CdAg2SiS4 (space group I-42m, No. 121)
functional: DFT-r2SCAN
harmonic mean of the directional hole effective masses: 0.977 m_0
arithmetic mean of the Voigt and Reuss shear moduli: 16.73 GPa
VRH-averaged elastic modulus E: 46.17 GPa
stiffness matrix element C11: 79.42 GPa
stiffness matrix element C12: 58.00 GPa

Nb2BiInO8 (space group I-4, No. 82)
functional: DFT-PBEsol
harmonic mean of the directional hole effective masses: 1.597 m_0